Simulation summary

Formula	Space group	Case	Theory	Remark	Highest zone-center phonon frequency [cm⁻¹]
ordered Mg0.5Zn0.5S0.5Se0.5	R3m	-	GGA-PBEsol	without LO-TO splitting	380
ordered SrRu2Si1.5Ge0.5	Amm2	under an applied pressure of 7.5 GPa	MACE-MPA-0 (machine-learned potential)	without LO-TO splitting	363
Hg1 Mg2 Sn1	Fm-3m	-	GGA-PBEsol	without LO-TO splitting	171
ordered K1.5Na0.5Mo0.5W0.5O4	P3m1	+1% [11-20] uniaxial strain	HSE06	doubtful: the cells may differ in a second way, such as a distortion that only some of them made, so their differences needn't come from the stated change; without LO-TO splitting	976
Hf1 S6 Ti2	P-31m	(0001) plane strained biaxially by -1.5%	vdW-DF-cx	without LO-TO splitting	360
ordered Hf0.5Ti0.5Au	P4mm	(001) plane strained biaxially by -2.25%	GGA-PBEsol	without LO-TO splitting	259
Br3 Sb1	P-1	under an applied pressure of 3 GPa	HSE06+D3(BJ)	without LO-TO splitting	212
Ga1 Nb1 Ni4	C2/m	(010) plane strained biaxially by -2%	SevenNet-0 (machine-learned potential)	without LO-TO splitting	255
In1 Li1 Te2	P-3m1	under an applied pressure of 6 GPa	MACE-MPA-0 (machine-learned potential)	without LO-TO splitting	291
Au3 Si1 Y2	R-3m	-	PET-OMat-S (machine-learned potential)	without LO-TO splitting	224
Al2 Se1 Sn1	I-42d	(110) plane strained biaxially by +2%	GGA-PBEsol	without LO-TO splitting	329
Mg2 Ti3	R-3m	-	r²SCAN	without LO-TO splitting	300